Calculated properties

## Hf3BeSi2Te (Cmcm)
r²SCAN+rVV10 results
net magnetic moment: 0.00 μB per atom

## Cs4Rb8Cu12SbO4(AsO4)7 (R3m)
r2SCAN results
net magnetic moment: 0.00 μB per atom

## Tl2HfO3 (P-3)
r²SCAN+rVV10 results
net magnetic moment: 0.00 μB per atom

## Zr2SiAsS2 (P-4m2)
r2SCAN results
net magnetic moment: 0.00 μB per atom

## TaW3Si8 (P4/mmm)
r2SCAN results
net magnetic moment: 0.00 μB per atom

## GaGe2P (Pmm2)
HSE06 results
net magnetic moment: 0.00 μB per atom

## CsKCuPO4 (P2_12_12_1)
r2SCAN results
net magnetic moment: 0.00 μB per atom

## AgMg2ZnGaTe5 (C222_1)
r²SCAN+rVV10 results
net magnetic moment: 0.00 μB per atom

## KSnCl3 (Pna21)
r²SCAN+rVV10 results
net magnetic moment: 0.00 μB per atom

## BaY2Hf4Se12 (P-31m)
r²SCAN+rVV10 results
net magnetic moment: 0.00 μB per atom

## NiGaSn (F-43m)
r2SCAN results
net magnetic moment: 0.00 μB per atom

## SrLaGaO4 (I4mm)
r2SCAN results
net magnetic moment: 0.00 μB per atom

## GeSi2C3 (Cmc2_1)
HSE06+D3 results
net magnetic moment: 0.00 μB per atom

## LiZr2TaN4 (P4/mmm)
r2SCAN results
net magnetic moment: 0.00 μB per atom

## Ni2Au3Zn2Ga (P4/mmm)
r2SCAN results
net magnetic moment: 0.00 μB per atom

## Sc6Pd16Al7 (Fm-3m)
r2SCAN results
net magnetic moment: 0.00 μB per atom

## C14 HfAl2 (P63/mmc)
PBEsol results
net magnetic moment: 0.00 μB per atom

## Sc5SiN5 (P4/mmm)
r2SCAN results
net magnetic moment: 0.00 μB per atom

## Sc4Ti2C5 (C2/m)
r2SCAN results
net magnetic moment: 0.00 μB per atom

## Hf2N2Te (P6_3/mmc)
r2SCAN results
net magnetic moment: 0.00 μB per atom

## Rb2ZnSnO4 (C2221)
r2SCAN results
net magnetic moment: 0.00 μB per atom

## Nb3S5 (P4_2/n)
r2SCAN results
net magnetic moment: 0.00 μB per atom

## Li5Bi4S9 (I4/mmm)
r²SCAN+rVV10 results
net magnetic moment: 0.00 μB per atom

## CaPt (P2_13)
r2SCAN results
net magnetic moment: 0.00 μB per atom

## Sr6Bi3O (Cmc2_1)
r²SCAN+rVV10 results
net magnetic moment: 0.00 μB per atom

## Zr3SiS4 (R-3m)
r2SCAN results
net magnetic moment: 0.00 μB per atom

## Ti3W2Pt2C4 (R-3m)
r2SCAN results
net magnetic moment: 0.00 μB per atom

## Ba6O (R-3)
r²SCAN+rVV10 results
net magnetic moment: 0.11 μB per atom

## Ti5AlBi (I4/mmm)
r2SCAN results
net magnetic moment: 0.00 μB per atom

## Sc3ZrN3 (I-43m)
r2SCAN results
net magnetic moment: 0.00 μB per atom

## MnCuGe (P-62m)
r2SCAN results
net magnetic moment: 1.29 μB per atom

## ordered Cs0.5Rb0.5GaS2 (C2/c)
r2SCAN results
net magnetic moment: 0.00 μB per atom